{"formula": "Sb₄S₃ (112̄6) surface", "sg": "R3̄m, No. 166", "xc": "r2SCAN+rVV10", "remark": "perhaps lowered by a distortion", "surface energy σ [J m-2]": 0.46}
{"formula": "BaMgTe₂ (1 0 3) surface", "sg": "Pnma, No. 62", "xc": "r2SCAN", "surface energy σ [J m-2]": 0.40}
{"formula": "Mg3Al4Rh(HPO4)4(PO4)4·8H2O", "sg": "P1", "case": "(100) surface", "xc": "r2SCAN", "remark": "may be polar", "surface energy σ [J m-2]": 0.71}
{"formula": "GdFeNi₄ (1 0 0) surface", "sg": "Cmmm, No. 65", "xc": "r2SCAN", "surface energy σ [J m-2]": 2.12}